Simulation summary

| compound | space group | method | result |
|---|---|---|---|
| trigonal KCdScCl$_6$ | P$\bar{3}$1c | r2SCAN+rVV10 | m$_n$* parallel to the (001) plane 2.8 m_e |
| BiMgPuO6 | P-31c | r²SCAN | m$_n$* parallel to the (001) plane 3.0 m_e; c-axis electron effective mass 1.4 m_e |
| Ca2ScWO6 | P21/c | r2SCAN+U | effective mass of electrons along the crystallographic b axis 0.63 m_e; m$_e$*[100] 0.84 m_e; out-of-plane (⊥ ab) electron effective mass m* 42 m_e |
| Ag2ThF6 | Immm | r²SCAN | m$_e$*[100] 0.57 m_e; effective mass of electrons along the crystallographic b axis 0.58 m_e; c-axis electron effective mass 0.59 m_e |
| Ba2AuO3 | Cmcm | r²SCAN | c-axis electron effective mass 0.91 m_e; m$_e$*[100] 1.3 m_e; effective mass of electrons along the crystallographic b axis 1.6 m_e |
| orthorhombic Na$_2$VBr$_4$ | Cmmm | r2SCAN+U+rVV10 | c-axis electron effective mass 1.2 m_e; effective mass of electrons along the crystallographic b axis 1.9 m_e; m$_e$*[100] 2.0 m_e |
| trigonal Na$_3$ReO$_5$ | P3$_1$21 | r²SCAN | m$_n$* parallel to the (001) plane 7.6 m_e; c-axis electron effective mass 23 m_e |
| monoclinic SiBrCl | Cc | r2SCAN+rVV10 | c-axis electron effective mass 0.17 m_e; m$_e$* (⊥ bc) 2.8 m_e |
| rhombohedral KRhTe$_2$ | R$\bar{3}$m | r2SCAN+rVV10 | m$_n$* parallel to the (001) plane 0.24 m_e; c-axis electron effective mass 0.43 m_e |
| TlAgF4 | Cmmm | r²SCAN | m$_e$*[100] 0.52 m_e; c-axis electron effective mass 0.53 m_e; effective mass of electrons along the crystallographic b axis 0.63 m_e |
| orthorhombic Mg$_2$ScPN$_4$ | Pmn2$_1$ | r²SCAN | m$_e$*[100] 1.0 m_e; c-axis electron effective mass 1.6 m_e; effective mass of electrons along the crystallographic b axis 2.4 m_e |
| monoclinic Na$_2$LaPuSe$_4$ | P2/m | r2SCAN+rVV10 | electron effective mass along a direction 4° from [001] 5.7 m_e; effective mass of electrons along the crystallographic b axis 18 m_e |
| Li5AlS4 | P21/m | r²SCAN | effective mass of electrons along the crystallographic b axis 0.35 m_e; out-of-plane (⊥ ab) electron effective mass m* 0.41 m_e; m$_e$*[100] 1.7 m_e |
| triclinic C$_3$H$_7$N$_5$O$_6$ | P$\bar{1}$ | r2SCAN+rVV10 | m$_e$* at 5° from b 3.5 m_e; electron m* at 10° relative to the a axis 4.4 m_e; electron effective mass along a direction 8° from the reciprocal axis c* 8.2 m_e |
| orthorhombic Ag$_2$CuIBr$_2$ | Cmc2$_1$ | r2SCAN+rVV10 | c-axis electron effective mass 0.20 m_e; effective mass of electrons along the crystallographic b axis 0.21 m_e; m$_e$*[100] 0.22 m_e |
| rhombohedral HgSnF$_6$ | R$\bar{3}$ | r²SCAN | m$_n$* parallel to the (001) plane 0.57 m_e; c-axis electron effective mass 0.49 m_e |
| La6O8Se | R-3 | r²SCAN | m$_n$* parallel to the (001) plane 1.1 m_e; c-axis electron effective mass 2.1 m_e |
| monoclinic La$_4$B$_6$O$_{15}$ | C2/c | r²SCAN | m$_e$*[100] 3.6 m_e; effective mass of electrons along the crystallographic b axis 3.6 m_e |
| tetragonal SrPuV$_2$O$_8$ | I$\bar{4}$m2 | r²SCAN | m$_n$* parallel to the (001) plane 11 m_e; c-axis electron effective mass 17 m_e |
| orthorhombic Cs$_2$TaNiS$_4$ | Fddd | r2SCAN+rVV10 | m$_e$*[100] 28 m_e; c-axis electron effective mass 38 m_e; effective mass of electrons along the crystallographic b axis 39 m_e |
| tetragonal ordered Cs$_{0.5}$Li$_{0.5}$Br | P4/nmm | r2SCAN+rVV10 | m$_n$* parallel to the (001) plane 0.36 m_e; c-axis electron effective mass 0.38 m_e |
| PbAcCuS3 | P21/m | r2SCAN+rVV10 | effective mass of electrons along the crystallographic b axis 0.56 m_e; electron effective mass along a direction 3° from the reciprocal axis c* 0.97 m_e; electron m* at 3° relative to the a axis 3.1 m_e |
| orthorhombic LaPrZr$_2$O$_7$ | Imma | r²SCAN | m$_e$*[100] 0.95 m_e; c-axis electron effective mass 1.0 m_e; effective mass of electrons along the crystallographic b axis 1.1 m_e |
| BaMnPuO6 | P-31c | r²SCAN | m$_n$* parallel to the (001) plane 15 m_e; c-axis electron effective mass 42 m_e |